| Formula | System | Theory | Remark | ¹¹⁵In quadrupole coupling C_Q (eQV_zz/h) [MHz] |
|---|---|---|---|---|
| melt-quenched amorphous InGaZnO4 (quench rate 3 K/ps) | In atom (bonded to 6 O; 3.60 Å from the defect) at interstitial H (charge +1; as a hydroxyl; nearest metals In at 2.5 Å, In at 2.7 Å, In at 2.7 Å, Zn at 2.7 Å and Ga at 2.7 Å) | HSE06 on r²SCAN geometries | such values missed their lab check, which had only other elements; a learned potential made the glass | 190 |